First-principles data

| Formula | Case | Theory | Result |
|---|---|---|---|
| an isolated pair of neutral Zn and Au atoms | lowest electronic state found, spin-unrestricted | scalar-relativistic r2SCAN | ⟨S²⟩ at 1.4 Å 0.76; ⟨S²⟩ at 1.5 Å 0.76; ⟨S²⟩ at 1.6 Å 0.76; ⟨S²⟩ at 1.8 Å 0.76; ⟨S²⟩ at 2 Å 0.76; ⟨S²⟩ at 2.2 Å 0.76 |
| B–S pair (neutral atoms, isolated) | lowest electronic state found, unrestricted calculation | scalar-relativistic r2SCAN | ⟨S²⟩ at 0.07 Å 3.75; ⟨S²⟩ at 0.1 Å 3.75; ⟨S²⟩ at 0.125 Å 0.75; ⟨S²⟩ at 0.15 Å 0.75; ⟨S²⟩ at 0.2 Å 0.75; ⟨S²⟩ at 0.25 Å 0.75 |